{"formula": "Ga10AlInP10As2", "sg": "P1", "xc": "SevenNet-l3i5+D3(BJ) (machine-learned potential)", "arithmetic mean of the Voigt and Reuss shear moduli [GPa]": 25.80, "Young's modulus E in the Hill approximation [GPa]": 68.82, "maximum zone-centre vibrational frequency of the computational cell [cm^-1]": 434.4, "enthalpy of mixing ΔH_mix from the Cm end members Ga5AlP5As and Ga5InP5As [meV atom⁻¹]": -1.851}
{"formula": "SnCSi10", "sg": "C222", "xc": "PET-OMAD-S (machine-learned potential)", "arithmetic mean of the Voigt and Reuss shear moduli [GPa]": 54.46, "Young's modulus E in the Hill approximation [GPa]": 137.0, "maximum zone-centre vibrational frequency of the computational cell [cm^-1]": 663.7, "enthalpy of mixing ΔH_mix from the I-4m2 end members CSi5 and SnSi5 [meV atom⁻¹]": -27.65, "ν_H": 0.257, "empirically estimated Vickers hardness [GPa]": 8.224}
{"formula": "MgBi2O6", "sg": "Pmn21", "xc": "PBEsol", "arithmetic mean of the Voigt and Reuss shear moduli [GPa]": 56.44, "Young's modulus E in the Hill approximation [GPa]": 140.6, "ν_H": 0.245, "longitudinal wave velocity of the polycrystalline aggregate [km s⁻¹]": 4.742, "S-wave velocity of the polycrystalline material [km s⁻¹]": 2.756, "Debye temperature (elastic) [K]": 383.6}
{"formula": "ZrTaNb2N4", "sg": "P3m1", "xc": "PET-MAD-S 1.6 (machine-learned potential)", "arithmetic mean of the Voigt and Reuss shear moduli [GPa]": 179.9, "Young's modulus E in the Hill approximation [GPa]": 433.0, "elastic stiffness coefficient c11 [GPa]": 487.4, "elastic stiffness coefficient c12 [GPa]": 154.1, "elastic stiffness coefficient c13 [GPa]": 90.43, "elastic stiffness coefficient c33 [GPa]": 547.4}
{"formula": "Cd2HfO4", "sg": "Pbam", "xc": "MACE-MPA-0 (machine-learned potential)", "arithmetic mean of the Voigt and Reuss shear moduli [GPa]": 42.68, "Young's modulus E in the Hill approximation [GPa]": 110.0, "maximum zone-centre vibrational frequency of the computational cell [cm^-1]": 630.5}
{"formula": "MgCdZn6O8", "sg": "Cm", "xc": "SevenNet-l3i5 (machine-learned potential)", "arithmetic mean of the Voigt and Reuss shear moduli [GPa]": 35.56, "Young's modulus E in the Hill approximation [GPa]": 97.18, "maximum zone-centre vibrational frequency of the computational cell [cm^-1]": 528.0, "enthalpy of mixing ΔH_mix from the Pm end members MgZn3O4 and CdZn3O4 [meV atom⁻¹]": 3.376}
{"formula": "Cu4In3AlO8", "sg": "P2/m", "xc": "PBEsol", "arithmetic mean of the Voigt and Reuss shear moduli [GPa]": 43.54, "Young's modulus E in the Hill approximation [GPa]": 118.6, "ν_H": 0.362}
{"formula": "RuCoNi2PtAl5", "sg": "Amm2", "xc": "PET-OMat-S (machine-learned potential)", "arithmetic mean of the Voigt and Reuss shear moduli [GPa]": 71.05, "Young's modulus E in the Hill approximation [GPa]": 187.3, "maximum zone-centre vibrational frequency of the computational cell [cm^-1]": 363.8, "enthalpy of mixing ΔH_mix from the Amm2 end members RuCoNi3Al5 and RuCoPt3Al5 [meV atom⁻¹]": 2.322, "ν_H": 0.318, "longitudinal wave velocity of the polycrystalline aggregate [km s⁻¹]": 5.820}
{"formula": "CoCu", "sg": "P-3m1", "xc": "MEAM (force field)", "arithmetic mean of the Voigt and Reuss shear moduli [GPa]": 65.36, "Young's modulus E in the Hill approximation [GPa]": 174.6, "elastic stiffness coefficient c11 [GPa]": 285.4, "elastic stiffness coefficient c12 [GPa]": 135.8, "elastic stiffness coefficient c13 [GPa]": 119.8, "elastic stiffness coefficient c33 [GPa]": 271.0}
{"formula": "InGa2As3", "sg": "I-4m2", "xc": "PET-MAD-S 1.6 (machine-learned potential)", "arithmetic mean of the Voigt and Reuss shear moduli [GPa]": 34.62, "Young's modulus E in the Hill approximation [GPa]": 87.02, "ν_H": 0.257, "longitudinal wave velocity of the polycrystalline aggregate [km s⁻¹]": 4.434, "S-wave velocity of the polycrystalline material [km s⁻¹]": 2.537, "Debye temperature (elastic) [K]": 288.4}
{"formula": "Tl2AlInSe4", "sg": "I-42m", "xc": "PET-OMAD-S (machine-learned potential)", "arithmetic mean of the Voigt and Reuss shear moduli [GPa]": 13.97, "Young's modulus E in the Hill approximation [GPa]": 36.22, "maximum zone-centre vibrational frequency of the computational cell [cm^-1]": 341.5, "ν_H": 0.296, "longitudinal wave velocity of the polycrystalline aggregate [km s⁻¹]": 2.655, "S-wave velocity of the polycrystalline material [km s⁻¹]": 1.428}
{"formula": "ScInAl2O6", "sg": "R3", "xc": "PBEsol", "arithmetic mean of the Voigt and Reuss shear moduli [GPa]": 101.6, "Young's modulus E in the Hill approximation [GPa]": 257.7, "elastic stiffness coefficient c11 [GPa]": 378.0, "elastic stiffness coefficient c12 [GPa]": 167.4, "elastic stiffness coefficient c13 [GPa]": 96.62, "elastic stiffness coefficient c33 [GPa]": 251.4}
{"formula": "AgCu5Sn2", "sg": "Amm2", "xc": "PET-OMat-S (machine-learned potential)", "arithmetic mean of the Voigt and Reuss shear moduli [GPa]": 29.89, "Young's modulus E in the Hill approximation [GPa]": 81.33}
{"formula": "RuIr3O8", "sg": "Cmmm", "xc": "SevenNet-l3i5 (machine-learned potential)", "arithmetic mean of the Voigt and Reuss shear moduli [GPa]": 76.86, "Young's modulus E in the Hill approximation [GPa]": 209.6}
{"formula": "TaNb3C4", "sg": "Pm-3m", "xc": "PET-OMAD-S (machine-learned potential)", "arithmetic mean of the Voigt and Reuss shear moduli [GPa]": 137.8, "Young's modulus E in the Hill approximation [GPa]": 354.8, "maximum zone-centre vibrational frequency of the computational cell [cm^-1]": 589.9, "enthalpy of mixing ΔH_mix from the Fm-3m end members TaC and NbC [meV atom⁻¹]": -3.334}
{"formula": "ScGa3Al2N6", "sg": "P3m1", "xc": "PBE", "arithmetic mean of the Voigt and Reuss shear moduli [GPa]": 86.28, "Young's modulus E in the Hill approximation [GPa]": 221.3, "elastic stiffness coefficient c11 [GPa]": 307.7, "elastic stiffness coefficient c12 [GPa]": 109.2}
{"formula": "LaSi2TaO8", "sg": "I-4m2", "xc": "PBEsol", "arithmetic mean of the Voigt and Reuss shear moduli [GPa]": 72.59, "Young's modulus E in the Hill approximation [GPa]": 193.7, "elastic stiffness coefficient c11 [GPa]": 359.2, "elastic stiffness coefficient c12 [GPa]": 52.79, "elastic stiffness coefficient c13 [GPa]": 128.6}
{"formula": "InGaS3", "sg": "R3c", "xc": "PET-OMat-S (machine-learned potential)", "arithmetic mean of the Voigt and Reuss shear moduli [GPa]": 17.80, "Young's modulus E in the Hill approximation [GPa]": 49.06, "elastic stiffness coefficient c11 [GPa]": 117.8, "elastic stiffness coefficient c12 [GPa]": 65.59, "elastic stiffness coefficient c13 [GPa]": 35.72, "elastic stiffness coefficient c33 [GPa]": 103.3}
{"formula": "InGaAl2As2Sb2", "sg": "Fmm2", "xc": "PBE", "arithmetic mean of the Voigt and Reuss shear moduli [GPa]": 29.98, "Young's modulus E in the Hill approximation [GPa]": 75.35, "maximum zone-centre vibrational frequency of the computational cell [cm^-1]": 323.1, "enthalpy of mixing ΔH_mix from the Pmm2 end members GaAlAsSb and InAlAsSb [meV atom⁻¹]": -0.589}
{"formula": "L10 PdAu", "sg": "P4/mmm", "xc": "PET-MAD-S 1.6 (machine-learned potential)", "arithmetic mean of the Voigt and Reuss shear moduli [GPa]": 37.92, "Young's modulus E in the Hill approximation [GPa]": 104.4, "mixing enthalpy (reference states: Au and Pd, both in space group Fm-3m) [meV atom⁻¹]": -78.77}
{"formula": "TaNbN2", "sg": "P-6m2", "xc": "PET-OMAD-S (machine-learned potential)", "arithmetic mean of the Voigt and Reuss shear moduli [GPa]": 180.2, "Young's modulus E in the Hill approximation [GPa]": 451.7, "elastic stiffness coefficient c11 [GPa]": 527.4, "elastic stiffness coefficient c12 [GPa]": 202.3, "elastic stiffness coefficient c13 [GPa]": 187.8, "elastic stiffness coefficient c33 [GPa]": 538.5}
{"formula": "TiNbSi4", "sg": "Amm2", "xc": "MACE-MPA-0 (machine-learned potential)", "arithmetic mean of the Voigt and Reuss shear moduli [GPa]": 91.86, "Young's modulus E in the Hill approximation [GPa]": 231.0}
{"formula": "HfPt2SSe5", "sg": "Cm", "xc": "PET-OMat-S+D3(BJ) (machine-learned potential)", "arithmetic mean of the Voigt and Reuss shear moduli [GPa]": 23.48, "Young's modulus E in the Hill approximation [GPa]": 59.62}
{"formula": "CrAu3", "sg": "Pm-3m", "xc": "SevenNet-0 (machine-learned potential)", "arithmetic mean of the Voigt and Reuss shear moduli [GPa]": 3.81, "Young's modulus E in the Hill approximation [GPa]": 11.30, "elastic stiffness coefficient c11 [GPa]": 141.1, "elastic stiffness coefficient c12 [GPa]": 109.9, "elastic stiffness coefficient c44 [GPa]": 0.62, "ν_H": 0.484}